Computed values

[rev-vdW-DF2] reaction Ru(C6H6)(tmm)* → Ru(CH2C(CH)CH2)(C6H6)* + H* on Ru(0001) precovered with 10.1 O per nm², 1.59 nm² cell, tmm: trimethylenemethane (remark: this method missed its lab check on clean surfaces' barriers): activation barrier from the adsorbed reactant = 1.09 eV, energy of the transition state less that on the clean surface, both relative to the gas = 1.15 eV